DFT results

TaSiO4 [No. 62] by r2SCAN meta-GGA → net magnetic moment μ 0.0 μB per atom
ZrSi2N4 [No. 164] by HSE06 hybrid DFT → theoretical energy gap 1.9 eV
Ta4MnFe [No. 129] by r²SCAN with spin-orbit coupling, self-consistent → magnetic anisotropy energy density K calculated self-consistently with r²SCAN 0.99 MJ/m³, E_MCA per magnetic atom (self-consistent r2SCAN+SOC) 0.297 meV
MoBe3 [No. 221] by r2SCAN meta-GGA → formation energy per atom -0.2 eV atom⁻¹
CrZnP2 [P63/mmc] by r2SCAN meta-GGA → maximum magnetic moment on an individual atom 2.17 μB, magnetic polarization J 0.00 T, abs(P(EF)) 0.00 %, ferromagnetic stabilization energy relative to the lowest competing magnetic order -180.6 meV per magnetic atom
Ba8CuAuO8 [No. 8], no spin by r2SCAN meta-GGA → V/N 22 A^3/atom
AlPO4 [No. 82] by diffusion Monte Carlo on cohesion (with LDA's fixed nodes, against r²SCAN) → change in cohesive energy on going from DFT to diffusion QMC -0.01 eV atom⁻¹
SrZr2O5 [No. 65] by r2SCAN meta-GGA → V/N 14 A^3/atom
eringaite (Ca3Sc2Si3O12) by DD-r²SCANH → theoretical energy gap 7.6 eV
VCrGaN [Pnma] by r2SCAN meta-GGA → shear modulus μ 113 GPa, Young modulus 273 GPa
Li2Sc3P3S [No. 156] by r2SCAN meta-GGA → theoretical energy gap 0.0 eV
Ni2SnO5 [No. 9] by r²SCAN+U+rVV10 → maximum magnetic moment on an individual atom 1.53 μB, magnetic polarization J 0.00 T, abs(P(EF)) 0.00 %, ferromagnetic stabilization energy relative to the lowest competing magnetic order -7 meV per magnetic atom
Be2GeO4 [No. 7] by the learned potential PET-MAD, at its own relaxed structure and not DFT's → V0 (MLIP-relaxed structure) 9.29 A^3/atom, MLIP formation energy (MLIP-relaxed structures) -2.447 eV atom⁻¹, ΔE_MLIP vs. competing phases (all phases MLIP-relaxed) 56 meV per atom
Li2O [No. 147] by HSE06 hybrid DFT → theoretical minimum vertical gap between the valence and conduction bands 6.70 eV
CoO2H [Pbcn], (101) surface, no spin by r²SCAN+rVV10 (remark: may be polar) → surface energy γ 2.1 J m-2
Fe2MoO6 [Pbcn] by r2SCAN meta-GGA → energy lowering from the most stable collinear to a spiral spin structure 0.0 meV per magnetic atom, spin-spiral rotation angle per unit length 0 ° per nm, angle away from parallel or antiparallel alignment for the spiral's nearest rotating spins 0.00 deg, portion of the energy cost of twisting the magnetic order offset by frustrated couplings 0.00 %